Calculated properties

Bi_Pd substitutional defect in amorphous Pd80Si20 (mean across local environments, one per site) was studied in PBEsol on r²SCAN geometries (remark: the same calculation in r2SCAN missed its lab check; a learned potential made the glass; some hops differ from the host atom's; sites were chosen for an easy hop of the host's atom), where its ΔQ relative to Pd self-diffusion (ΔEm − Eb, vacancy mechanism, Eb > 0 for attraction) equals -0.50 eV.